At the RPBE level, the (110) surface of germanium (Ge) (H-terminated 6.0 Å slab) shows a surface energy referenced to the bulk and molecular H2 of 0.350 J/m2. According to BLYP, the (10-10) surface of 4H-SiC [P63mc] (8.0 Å film, hydrogen-capped) (remark: doubtful: it includes the strain energy of another functional's geometry) has a surface energy referenced to the bulk and molecular H2 of -0.226 J/m2. According to DFT (PBEsol), the ordered Ge0.25Si0.75(100) surface [Fmm2, No. 42] (H-terminated 5.8 Å slab) has a surface energy referenced to the bulk and molecular H2 of 0.242 J/m2. At the PET-OMat-S (machine-learned potential) level, the (100) surface of SiSn [Pmm2] (6.4 Å film, hydrogen-capped) shows a surface energy referenced to the bulk and molecular H2 of 0.162 J/m2. According to optB88-vdW, the ordered Sn0.5Ge0.25Si0.25(11-20) surface [R3m, No. 160] (H-terminated 8.6 Å slab) (remark: doubtful: it includes the strain energy of another functional's geometry) has a surface energy referenced to the bulk and molecular H2 of 0.522 J/m2. At the LAK level, the zinc-blende Si0.5Ge0.5(110) surface (H-terminated 3.9 Å slab) (remark: doubtful: it includes the strain energy of another functional's geometry) shows a surface energy referenced to the bulk and molecular H2 of 0.129 J/m2. At the PET-OMat-S (machine-learned potential) level, the (001) surface of diamond cubic Si [Fd-3m] (4.1 Å film, hydrogen-capped) shows a surface energy referenced to the bulk and molecular H2 of 0.372 J/m2. At the DFT (PBEsol) level, the (111) surface of diamond (carbon) (H-terminated 12.4 Å slab) (remark: doubtful: it includes the strain energy of another functional's geometry) shows a surface energy referenced to the bulk and molecular H2 of -0.940 J/m2. According to DFT (PBEsol), the ordered Sn0.25Ge0.75(11-20) surface [P3m1, No. 156] (H-terminated 6.2 Å slab) has a surface energy referenced to the bulk and molecular H2 of 0.351 J/m2. At the DFT (PBEsol) level, the (110) surface of SnGe [F-43m] (6.5 Å film, hydrogen-capped) shows a surface energy referenced to the bulk and molecular H2 of 0.398 J/m2. At the r2SCAN meta-GGA level, the α-elemental tin(111) surface [Fd-3m, No. 227] (H-terminated 15.1 Å slab) shows a surface energy referenced to the bulk and molecular H2 of 0.409 J/m2. According to DFT-LDA, the ordered Sn0.25Si0.75(100) surface [P2/m, No. 10] (H-terminated 5.7 Å slab) (remark: doubtful: it includes the strain energy of another functional's geometry) has a surface energy referenced to the bulk and molecular H2 of 0.120 J/m2. At the MACE-MPA-0 (machine-learned potential) level, the (11-20) surface of SnSi2Ge3 [P3m1] (6.1 Å film, hydrogen-capped) shows a surface energy referenced to the bulk and molecular H2 of 0.205 J/m2. According to DFT (PBEsol), the Sn2SiGe3(010) surface [Cm, No. 8] (H-terminated 4.2 Å slab) has a surface energy referenced to the bulk and molecular H2 of 0.345 J/m2. At the PBE+D3 level, the zinc-blende tin monocarbide(110) surface (H-terminated 8.9 Å slab) (remark: doubtful: it includes the strain energy of another functional's geometry) shows a surface energy referenced to the bulk and molecular H2 of -0.102 J/m2. At the PET-OMAD-S (machine-learned potential) level, the ordered Si0.5Ge0.25Sn0.25(11-20) surface [R3m, No. 160] (H-terminated 6.1 Å slab) shows a surface energy referenced to the bulk and molecular H2 of 0.206 J/m2.